{"formula": "orthorhombic Au1 La1 Ni2 Y1", "sg": "Amm2, #38", "case": "1:1 superlattice", "xc": "GGA-PBEsol", "formation energy [eV atom⁻¹]": -0.55}
{"formula": "rhombohedral ordered Hf1.5Zr1.5N", "sg": "R32, #155", "case": "1:1 superlattice", "xc": "r2SCAN meta-GGA", "formation energy [eV atom⁻¹]": -1.07}
{"formula": "cubic Ga1 Mo6 Rh1", "sg": "Pm-3, #200", "xc": "GGA-PBEsol", "formation energy [eV atom⁻¹]": -0.10}
{"formula": "cubic Cu4 Sc1 Sn1", "sg": "F-43m, #216", "xc": "GGA-PBEsol", "formation energy [eV atom⁻¹]": -0.24}
{"formula": "tetragonal Cr1 Ru5", "sg": "P4/mmm, #123", "xc": "r2SCAN meta-GGA", "formation energy [eV atom⁻¹]": 0.19}
{"formula": "marcasite-type RuN2", "xc": "GGA-PBEsol", "formation energy [eV atom⁻¹]": 0.17}
{"formula": "cubic ordered Ta0.5Nb0.5Cr2", "sg": "F-43m, #216", "xc": "GGA-PBEsol", "formation energy [eV atom⁻¹]": -0.08}
{"formula": "orthorhombic Nb2 Ni1 Ru1", "sg": "Pmma, #51", "case": "4:4 superlattice", "xc": "GGA-PBEsol", "formation energy [eV atom⁻¹]": -0.15}